Calculated properties

A Ge vacancy (charge 0; 0.7 Å into the Si0.5Ge0.5 from the interface; nearest its centre are Si at 2.0 Å, Ge at 2.0 Å and Si at 2.1 Å) in a stack of pseudomorphic Si0.5Ge0.5 on Si(001) was studied in PBEsol on HSE06 geometries (remark: atoms' shifts narrowly missed their lab check; one small model of the interface; includes a wider rearrangement of the stack; atoms move off their sites), where its initial-state Si 2p binding-energy shift caused by the defect (one atom 2.0 Å from the defect's centre) equals 0.33 eV, its initial-state Ge 2p binding-energy shift caused by the defect (one atom 2.0 Å from the defect's centre) equals 0.07 eV, its initial-state Si 2p binding-energy shift caused by the defect (one atom 2.1 Å from the defect's centre) equals 0.37 eV, its initial-state Ge 2p binding-energy shift caused by the defect (one atom 2.1 Å from the defect's centre) equals 0.08 eV, its initial-state Ge 2p binding-energy shift caused by the defect (one atom 3.5 Å from the defect's centre) equals 0.12 eV and its initial-state Si 2p binding-energy shift caused by the defect (one atom 3.6 Å from the defect's centre) equals 0.29 eV.
The Ca_Ga-H_i complex in alpha-gallium nitride (charge +1, spin 1/2, about C1 symmetry, nucleus: N with 3 Ga at 1.96 to 1.98 Å and 1 Ca at 2.28 Å, with the most spin) was studied in r²SCAN on HSE06 geometries, where its quadrupole coupling eQVzz/h of ¹⁴N equals 1.88 MHz and its net spin on the atom (in its Voronoi cell) equals 0.531 electrons.
Within GGA-PBEsol, a random distribution of Pd on the Ir sublattice of cubic iridium in Fm-3m (c = 12.0/100 per lattice site) is found to have a density of 21.4 g/cm³ and a volume change from the perfect crystal with as many sites (uncertain by 0.5 points or more) of 0.3 %.
The Al_Hf-Cu_i complex in m-hafnia (charge +1, spin 1/2, about C1 symmetry, nucleus: Hf with 7 O at 2.07 to 2.22 Å and 1 Cu at 2.69 Å, 2.69 Å from the atom with the most spin) was studied in DD-PBE0 on HSE06 geometries (remark: hardly checked against measurements for such a metal; the isotropic part lacks core polarization), where its isotropic ¹⁷⁷Hf hyperfine coupling a equals -4.05 MHz and its axial ¹⁷⁷Hf hyperfine coupling b (A∥ = a + 2b) equals -0.21 MHz.
Within GGA-PBEsol, a single silver adatom at the B-type step edge, with its triangular microfacet, on palladium (111) (remark: the program warned about an electronic state) is found to have an energy at the step's foot relative to the terrace of -0.602 eV.
Within HSE06-D3//r²SCAN+rVV10, Ru(EtCp)2 adsorbed on fluorinated bixbyite In2O3(111), with 3.4 bridging F per nm² (molecular adsorption, coverage 0.56 nm⁻²) (remark: not checked against measurements) is found to have an adsorption energy (negative if bound) of -1.43 eV.
A Si atom (bonded to 4 O at 1.62 to 1.63 Å; 3.0 Å into the amorphous SiO2 from the electrode's outer plane) in a stack of SiO2 (amorphous) between the (111) faces of two platinum electrodes was studied in r²SCAN (remark: one small model of the interface; the stack has a lower, rebuilt form), where its Bader charge of Si (ground state) equals 3.35 e and its gain of electrons on the atom with a core hole (in the bands within about 1 eV of the Fermi level) equals 0.01.
Within r²SCAN+rVV10, the etch step (*N)3SiF + CF4(g) → (*N)2SiF2 + *N(CF3) (CF4 breaking the Si-N back bond) on a-Si3N4 (4.3 F nm⁻², 4.3 NH nm⁻²) (Si site, starting coordination 1 F (1.58 Å) + 3 N (1.73, 1.77, 1.80 Å), rupture of the 1.73 Å bond, lateral cell area 1.16 nm²) (remark: a structure isn't fully relaxed; one patch of a glass that a learned potential made; one site of one small amorphous model; the surface is metastable, as it has a lower form) is found to have a Si-F distance at the transition state (a bond that the reaction forms) of 1.71 Å, a N-C distance at the transition state (a bond that the reaction forms) of 2.69 Å, a F-C distance at the transition state (a bond that the reaction breaks) of 2.07 Å, a Si-N distance at the transition state (a bond that the reaction breaks) of 1.95 Å and a lower bound on the transition state's imaginary frequency of 234 cm-1.
Within r²SCAN-D4//ωB97X-D3(BJ), the reactant complex of the gas-phase ligand exchange RhHF5 + AlH3 → RhH2F4 + AlH2F (quartet) (remark: not checked against measurements; a species has a lower, rearranged form) is found to have an enthalpy at 298 K relative to the separated reactants of -347.5 kJ/mol.
The rearranged configuration of C initially on the Pt site in orthorhombic platinum silicide in Pnma was studied in r²SCAN (remark: not checked against measurements; a lower pair with a displaced host atom isn't counted; the crystal distorts easily, so it may depend on the cell; a host atom left its site as it relaxed), where its formation energy relative to that of C's most stable site (extreme Pt-rich limit, where a native defect costs no energy) equals 0.00 eV, its formation energy relative to that of C's most stable site (extreme Si-rich limit, where a native defect costs no energy) equals 0.00 eV and its formation energy relative to that of C's most stable site (chemical potentials midway between their two extremes) equals 0.00 eV.
Within r²SCAN with HSE06 band edges, interstitial As in HfSiO4 in I41/amd (remark: a lower state may be missing; an unsure finite-size correction) is found to have a zero phonon line (hole capture at charge +2) of 3.97 eV, a relaxation energy (hole capture at charge +2) of 2.52 eV and an emission width at 300 K (hole capture at charge +2) of 0.93 eV.
Within r²SCAN-D4/SMD//B3LYP-D4, the aqueous cleavage of the Ge-Si bond of Ge(OH)-Si at a corner of a ten-atom cage cut from silicon and capped with H, as on a (111) face, with Si elsewhere (a cluster model of SiGe) by HF (1 M etchant, +3 explicit H2O, direct reaction, no adduct formed) (remark: this method missed its lab check; the change with temperature is unreliable; ωB97M-V's barriers for Ge and SiGe are far above those from measured etch rates) is found to have a log10 of the Eyring rate per bond in s⁻¹ (80 °C, 1 mol/L of etchant) of -10.3.
Within HSE06-D3(BJ)//r²SCAN+rVV10, the reaction GaCl3(NMe3)* + 3 H* (on O) → Ga vacancy holding 3 H + GaCl3(NMe3)(g) at a top Ga atom (originally bonded to 3 O) on clean (010)-oriented β-Ga2O3 slab (surface unit cell of 1.37 nm²) (remark: not checked against measurements; a state may be metastable; the surface is metastable, as it has a lower form) is found to have a desorption energy of the etch product of 2.92 eV.
Within RPBE//r²SCAN+rVV10, the reaction O-SiHCl2* + H2O2 → O-SiCl2(OH)* + H2O (oxidant's insertion; following O-H* + SiHCl3 → O-SiHCl2* + HCl; the grafted Si is bonded to one O of the surface) on α-cristobalite SiO2(101) surface with 4.9 single silanol groups/nm² (1.63 nm² surface cell) (remark: not checked against measurements) is found to have an adsorption energy before reaction (negative if bound) of -0.29 eV, a reaction energy (from the separated reactants to the separated products) of -4.43 eV, a reaction energy (from the separated reactants to the adsorbed products, before desorption) of -4.44 eV and a desorption energy of the gaseous product of 0.01 eV.
Within LDA on r²SCAN+rVV10 geometries, a vacuum-separated Hf0.5Zr0.5O2 (111) slab containing 2 cation planes and constructed from the non-centrosymmetric orthorhombic structure (space group Pca2_1) (polar along c, Hf and Zr ordered in alternate layers, positive face with 4 adsorbed H2O minus 1 H⁺, negative face with 4 adsorbed H2O plus 1 H⁺, all per 45 Å²) (remark: not checked against measurements; some molecules are loosely bound and turn easily; sensitive to the arrangement of H) is found to have a vacuum level at the polarization's positive face minus that at its negative face of 0.74 eV.
Within GGA-PBEsol, Hf0.5Zr0.5O2:(Sc,Mo) in the polar Pca2₁ phase, on 12.5% and 6.25% of cation sites respectively (zero external stress, random alloy modelled by one Hf13Zr13Sc4Mo2O64 SQS) (remark: not checked against measurements) is found to have a Hill bulk modulus of 183 GPa and a Hill shear modulus of 96 GPa.
magnesium and silicon co-doped zinc blende Al0.67Sc0.33N, 4.17 at.% Mg and 4.17 at.% Si on the cation sublattice (zero external stress, random alloy modelled by one Al28Sc16Si2Mg2N48 SQS) was studied in LDA (remark: not checked against measurements), where its energy relative to the wurtzite phase equals 96.0 meV per formula unit.
W-O bond breaking by H2O in the water-solvated WO2(OH)-OWO2OH cluster model of WO3 (4 extra explicit H2O, pure water, hydrolysis reaction) was studied in PBE0-D3(BJ)/SMD//B3LYP-D4 (remark: this method missed its lab check; the metal has fewer neighbors than in many solids, so may react far more easily than its film; the metal may hold too few waters; ωB97M-V's barriers on metals are below measured ones; forms with a further bridge, which can be much lower, were left out), where its Gibbs energy barrier at 25 °C (largest rise from the reactants or any minimum reached first) equals 42.9 kJ/mol and its log10 of the Eyring rate per bond in s⁻¹ (25 °C, in pure water) equals 5.3.
ZrO2:(Y,W) in the polar Pca2₁ phase, on 6.25% and 3.12% of cation sites respectively (zero external stress, random alloy modelled by one Zr29Y2WO64 SQS) was studied in HSE06 on r²SCAN+rVV10 geometries (remark: not checked against measurements), where its calculated band gap (counting any defect levels) equals 4.01 eV.
Within r²SCAN on HSE06 geometries, the F_O-Y_Ti complex in anatase (titanium dioxide) (charge +1, spin 1/2, about C2v symmetry, nucleus: O with 3 Ti at 1.92 to 1.99 Å, 2.69 Å from the atom with the most spin, mean of 4 alike) (remark: a lower, rearranged state exists) is found to have a net spin on the atom (in its Voronoi cell) of 0.046 electrons.
Hg_Ga in cubic gallium phosphide (charge -1, atom: Ga with 4 P at 2.32 to 2.37 Å, 3.9 Å from the defect) was studied in r²SCAN, where its Bader charge of Ga (ground state) equals 0.80 e and its change in the Bader charge of Ga (from the perfect crystal) equals 0.00 e.
Within RPBE, a single Pd adatom at an A step (with a square microfacet) of Ag(111) (remark: the same calculation in r2SCAN+rVV10 missed its lab check on barriers) is found to have a hopping barrier on the upper terrace of 0.052 eV, a hopping barrier along the step's foot of 0.385 eV, a barrier for descending the step by a hop, from its upper edge of 0.597 eV, a Ehrlich-Schwoebel barrier by a hop (descent saddle less terrace saddle) of 0.505 eV, a barrier for descending the step by exchange, from its upper edge of 0.172 eV and a Ehrlich-Schwoebel barrier by exchange (descent saddle less terrace saddle) of 0.080 eV.
Within LDA on r²SCAN+rVV10 geometries, an orthorhombic (Pca2_1) Hf0.5Zr0.5O2(111) ferroelectric capacitor with Ru(0001) electrodes at zero bias (6 cation planes thick, ordered alloy, hcp Ru strained to fit the film, abrupt single-domain model, polarization counted from cubic fluorite, with Ta in place of the metal of the electrode's first plane at its top interface, at the bottom electrode) (remark: the same calculation in r2SCAN+rVV10 missed its lab check; an electrode reconstructed; includes any change in the interface's bonding) is found to have a change in the electron barrier on polarization switching (pointing away from the electrode minus toward it) of -0.25 eV.
Solute Al atoms in hexagonal niobium disilicide in P6_222 (chemical-potential range limited by precipitation of the pure elements or by vacancies forming spontaneously, without other compounds as competing phases) was studied in RPBE on r²SCAN geometries (remark: the same calculation in r2SCAN missed its lab check), where its equilibrium activation energy of diffusion by Si vacancies, from its most stable site (Nb-rich) equals 2.26 eV and its equilibrium activation energy of diffusion by Si vacancies, from its most stable site (Si-rich) equals 3.05 eV.
CHCHCHCHCH* formation from adsorbed cyclopentadienyl on Cu(111) was studied in rev-vdW-DF2, where its C-C distance in the transition state (breaking bond) equals 2.40 Å, its magnitude of the transition state's imaginary frequency (rigid slab) equals 181 cm-1, its net Bader charge on the adsorbate in the transition state equals -0.66 e and its zero-point correction to the forward barrier equals -0.12 eV.
An O atom (bonded to 2 In and 2 Zn; 3.46 Å from the defect) at an O vacancy (charge 0; the missing O was bonded to 2 In and 2 Zn; nearest metals In at 1.7 Å, Zn at 2.1 Å, Zn at 2.4 Å, In at 2.6 Å and Zn at 3.2 Å) in amorphous indium-zinc oxide (1:2 In:Zn) was studied in HSE06 on r²SCAN geometries (remark: such values missed their lab check; a learned potential made the glass; it may ionize in a larger cell), where its quadrupole coupling C_Q of ¹⁷O equals 1.66 MHz.
an unsupported 6-cation-layer ZrO2 (001) slab cleaved from the monoclinic P21/c phase (2×1 lateral cell (54 Å²), no adsorbates, 2 substitutional Y at Zr sites and 1 V_O, dopants in the subsurface cation layer) was studied in r²SCAN+rVV10 (remark: this method missed its lab check; includes a lasting rearrangement of the host; the doped film is only metastable with the dopants in the middle), where its segregation energy from the film's middle (negative if favorable) equals -0.524 eV per Y.
Within r²SCAN on HSE06 geometries, the Mg_Al-Si_Al complex in theta-aluminum oxide in C2/m (charge +1, spin 1/2, on the Al site with 4 O at a mean 1.77 Å and the Al site with 6 O at a mean 1.93 Å, about C1 symmetry, nucleus: O with 3 Al at 1.77 to 1.90 Å, 3.09 Å from the atom with the most spin) (remark: HSE06, which gave the structure, may spread the hole too far; in a test radical the isotropic part was over 25% off the all-electron value) is found to have an isotropic ¹⁷O hyperfine coupling a of -6.24 MHz and an axial ¹⁷O hyperfine coupling b (A∥ = a + 2b) of -7.25 MHz.
Within DD-PBE0 on HSE06 geometries, S_O in monoclinic zirconium dioxide in P2_1/c (charge +1, spin 1/2, on the O site with 3 Zr at a mean 2.09 Å, about C1 symmetry, nucleus: O with 4 Zr at 2.18 to 2.28 Å, 2.86 Å from the atom with the most spin) (remark: this charge is never the stable one) is found to have an isotropic ¹⁷O hyperfine coupling a of -16.4 MHz, an axial ¹⁷O hyperfine coupling b (A∥ = a + 2b) of -7.27 MHz, a quadrupole coupling eQVzz/h of ¹⁷O of -0.66 MHz and a net spin on the atom (in its Voronoi cell) of 0.048 electrons.
Within DD-r²SCAN, the C_Si-F_i complex in diamond cubic silicon (spin magnetic moments of 0 and 1 μB in charge states +1 and 0, respectively) (remark: one charge is never the lowest (negative U)) is found to have a transition level above valence band (+1/0) of 0.94 eV and a transition level below conduction band (+1/0) of 0.21 eV.
Within harmonic transition-state theory on r²SCAN+rVV10//rev-vdW-DF2, the transfer of one iodine atom from AlI3* to the surface, leaving AlI2*, on Cl-modified Al3Sc(111) (Al/Sc-terminated, 8.6 preadsorbed Cl/nm²) (1.16 nm² surface supercell) (remark: the same calculation in rev-vdW-DF2 missed its lab check on clean surfaces' barriers; the saddle has no imaginary mode on a rigid slab; may be too fast, as any rise to the separated fragments isn't counted) is found to have a log10 of the forward rate constant in s⁻¹ (200 °C) of 0.9, a log10 of the forward rate constant in s⁻¹ (300 °C) of 2.9 and a log10 of the forward rate constant in s⁻¹ (400 °C) of 4.3.
Within binary-encounter-Bethe (BEB) theory on G0W0 levels//ωB97X-D3(BJ), gaseous Ti(NMe2)(OH)2 (name: (dimethylamido)dihydroxotitanium) (remark: not checked against measurements) is found to have an electron-impact ionization rate coefficient (Maxwellian electrons, kT = 2 eV) of 6.8e-16 m³/s, an electron-impact ionization rate coefficient (Maxwellian electrons, kT = 3 eV) of 4.4e-15 m³/s, an electron-impact ionization rate coefficient (Maxwellian electrons, kT = 5 eV) of 2.5e-14 m³/s and an electron-impact ionization rate coefficient (Maxwellian electrons, kT = 10 eV) of 1.2e-13 m³/s.